Simulation summary

spinel MnIn2O4, (001)-plane biaxial strain: +1.5%, cell clamped out of plane by DFT (PBE) → mean nearest-neighbour distance 2.151 angstrom, shortest center-to-vertex distance in the In coordination polyhedron 2.222 angstrom, longest center-to-vertex distance in the In coordination polyhedron 2.237 angstrom
CsKFCl (P4/mmm, #123) by HSE06@PBE → calculated min. direct gap 6.298 eV
AlB2As3 (P-6m2), at 4 GPa by PBE+D3(BJ) → lattice parameter along the a axis 3.349 angstrom, c lattice constant 20.17 angstrom, crystallographic density Dx 4.633 g/cc, mean nearest-neighbour distance 2.074 angstrom, shortest center-to-vertex distance in the B coordination polyhedron 1.934 angstrom, longest center-to-vertex distance in the B coordination polyhedron 2.104 angstrom
TiGeO4 (Cmmm, #65), -1.6% (001) biaxial strain by rigid-ion Morse (force field) → E_strained − E_unstrained 7.695 meV per atom, ⟨σ∥⟩ (tension positive) -7.989 GPa